Formula  System  Theory  Remark  Log10 of the prefactor of the reaction from the adsorbed state in s⁻¹ (250 °C)  Log10 of the rate constant of the reaction from the adsorbed state in s⁻¹ (250 °C)
OH-terminated amorphous HfO$_2$ (6.7 OH nm⁻²)  reaction O-[C3H9Si]* + HfCp(OMe)3 → O-Hf(C5H5)(OMe)2* + [C3H9Si]OMe (HfCp(OMe)3 = (cyclopentadienyl)trimethoxohafnium) at a full inhibitor layer of (dimethylamino)trimethylsilane (bound by SiMe3(NMe2) + H* → SiC3H9* + C2H7N; 2.5 per nm²), less one molecule per cell,, 1.19 nm² cell, gas at 10 Pa  transition-state theory on r²SCAN+rVV10  not checked against measurements; from a constrained structure, not a true saddle; one patch of a glass that a learned potential made; with estimated vibrations  13.1  0.4